Compound & Space group & System & Functional & Result \\
\hline
tetragonal CuAl2 & I4/mcm & self-supporting film (orientation (101), thickness 0.75 nm), 12 atomic planes, both surfaces ending in Al 0.34 Å above the adjacent Cu plane as cut, ordered H overlayer adsorbed on the upper surface at 4.3 atoms nm⁻², current in the [1-1-1] direction at 300 K, from atomic-sphere projections & r2SCAN meta-GGA & relative contribution of adsorbed hydrogen to the ballistic conductance 1.0 %; fraction of the ballistic conductance carried by layer 1 from the top (Al) 4.4 %; fraction of the ballistic conductance carried by layer 2 from the top (Cu) 11.5 %; fraction of the ballistic conductance carried by layer 3 from the top (Al) 5.4 %; fraction of the ballistic conductance carried by layer 4 from the top (Al) 4.7 %; fraction of the ballistic conductance carried by layer 5 from the top (Cu) 13.1 % \\
cubic CoSi2 & Fm-3m & self-supporting film (orientation (111), thickness 1.23 nm), 12 atomic planes, both surfaces ending in Si 0.77 Å above the adjacent Co plane as cut, ordered F overlayer adsorbed on the upper surface at 8.2 atoms nm⁻², current in the [10-1] direction at 300 K, from atomic-sphere projections & r2SCAN meta-GGA & fraction of the ballistic conductance carried by layer 6 from the top (Si) 2.2 %; fraction of the ballistic conductance carried by layer 7 from the top (Si) 2.4 %; fraction of the ballistic conductance carried by layer 8 from the top (Co) 17.9 %; fraction of the ballistic conductance carried by layer 9 from the top (Si) 2.8 %; fraction of the ballistic conductance carried by layer 10 from the top (Si) 2.9 %; fraction of the ballistic conductance carried by layer 11 from the top (Co) 27.1 % \\